Computed values

am-InGaZnO4, O atom (bonded to 2 In, 1 Ga and 1 Zn at 1.89 to 2.36 Å), quenched structure 6, no defects | LAK on r2SCAN geometries (remark: such values missed their lab check; a learned potential made the glass) | C_Q(¹⁷O) 3.09 MHz